DFT results

formula	symmetry	case	theory	remark	result
YSc₂InN₄	Imma	-	mBEEF	-	hole eff. mass (directional harmonic avg.) 0.457 m0
Na2ZnTiSSe3	Cm	-	BEEF-vdW	doubtful	hole eff. mass (directional harmonic avg.) 1.037 m0
Mg3CdSe4	P-43m	-	WC	-	hole eff. mass (directional harmonic avg.) 0.409 m0
Hf₂SSe₃	P2₁/m	2D slab, 1 layer	rVV10	-	hole eff. mass (directional harmonic avg.) 0.194 m0
BaHfAsPO₈	Cm	-	mBEEF	doubtful	hole eff. mass (directional harmonic avg.) 4.363 m0
Rb2TeO2F4	C2/m	-	DFT (PBEsol)	doubtful	hole eff. mass (directional harmonic avg.) 4.362 m0
zirconium(IV) sulfide (ZrS₂)	R3̄m	-	r²SCAN+D3(BJ)	-	hole eff. mass (directional harmonic avg.) 0.827 m0
Mg₂Hg₄SeS₅	P1	-	DFT (PBEsol)	-	hole eff. mass (directional harmonic avg.) 0.167 m0; Voigt–Reuss–Hill shear modulus 15.87 GPa; VRH Young's modulus 43.59 GPa; maximum phonon frequency at Γ (simulation cell) 344.1 cm^-1; mixing enthalpy with respect to Cm MgHg₂S₃ and Cm MgHg₂Se₃ 5.714 meV/atom; Poisson's ratio νH in the Hill approximation 0.373
LaSeO₃F	P1̄	-	DFT-LDA	-	hole eff. mass (directional harmonic avg.) 2.278 m0
K₂SrZn₂S₄	C2/m	-	DFT (PBEsol)	-	hole eff. mass (directional harmonic avg.) 0.868 m0
Ga₃Al₂P₃Sb₂	Imm2	-	r2SCAN meta-GGA	-	hole eff. mass (directional harmonic avg.) 0.263 m0
Na₃LiMn₂Br₄Cl₄	Pm	-	r2SCAN meta-GGA	doubtful	hole eff. mass (directional harmonic avg.) 1.902 m0
monoclinic aluminium niobate	-	-	DFT (PBEsol)	-	hole eff. mass (directional harmonic avg.) 2.817 m0
KCa₂BiO₅	Immm	-	r²SCAN+D4	doubtful	hole eff. mass (directional harmonic avg.) 2.233 m0
BaSrMgS2I2	I4mm	-	N12	-	hole eff. mass (directional harmonic avg.) 0.847 m0; Voigt–Reuss–Hill shear modulus 17.46 GPa; VRH Young's modulus 44.39 GPa; maximum phonon frequency at Γ (simulation cell) 358.9 cm^-1; mixing enthalpy with respect to I4/mmm Ba₂MgS₂I₂ and I4/mmm Sr₂MgS₂I₂ 0.881 meV/atom; Poisson's ratio νH in the Hill approximation 0.272
Cu₃CaYS₄	P4̄3m	-	DFT (PBEsol)	doubtful	hole eff. mass (directional harmonic avg.) 0.975 m0
Na10AsPO8Te2	P-4m2	-	mBJ	doubtful	hole eff. mass (directional harmonic avg.) 3.106 m0
CaZnPH	P6₃mc	-	BLYP	-	hole eff. mass (directional harmonic avg.) 0.416 m0
RaI4	P-1	-	DFT (PBEsol)	-	hole eff. mass (directional harmonic avg.) 0.991 m0
Sn₃TeO₄Br₂	Amm2	-	MS2	-	hole eff. mass (directional harmonic avg.) 0.745 m0
MgSn₄ZnO₆	Cm	2D slab, 2 layers	r²SCAN+D3(BJ)	doubtful	hole eff. mass (directional harmonic avg.) 1.448 m0
Sr₈Bi₃SbO₂	Amm2	-	PBEsol+D3(BJ)	-	hole eff. mass (directional harmonic avg.) 0.189 m0
strontium hexafluorogermanate (SrGeF₆)	R3̄m	-	r2SCAN meta-GGA	-	hole eff. mass (directional harmonic avg.) 2.744 m0
Mg₂Zn₄InGa₃O₁₂	Pm	-	DFT-LDA	-	hole eff. mass (directional harmonic avg.) 0.909 m0; mixing enthalpy with respect to R3m MgZn₂In₂O₆ and R3m MgZn₂Ga₂O₆ 46.83 meV/atom